Simulation summary

| crystal | space group | theory | remark | mixing enthalpy with respect to P-3m1 Fr2KI3 and P-3m1 Fr2KBr3 [meV atom⁻¹] |
|---|---|---|---|---|
| ordered Fr2KI2.5Br0.5 | C2/m | HSEsol | doubtful: it includes the strain energy of another functional's geometry | 1.708 |